Simulation summary

Crystal & Symmetry & Theory & Computed band gap [eV] & lab value \\
\hline
KTiCl$_{3}$ & No. 194 & DFT-HSE06 & 2.36 & - \\
In$_{2}$SiS$_{4}$ & No. 82 & DFT-HSE06 & 2.19 & - \\
PbS & No. 176 & DFT-PBE & 1.43 & PbS (phase not stated): band gap = 0.41 eV (direct, bulk) \\
LaBr$_{2}$F & No. 194 & DFT-r2SCAN & 4.20 & - \\
Pb$_{2}$Bi$_{2}$O$_{4}$Te & No. 139 & DFT-HSE06 & 0.63 & - \\
Li$_{7}$Pd & No. 187 & DFT-r2SCAN & 0.00 & - \\
Sr2Bi2O5 & Pnma & DD-r²SCANH with spin-orbit coupling & 4.04 & - \\
CsAuSb & No. 63 & HSEsol & 1.26 & - \\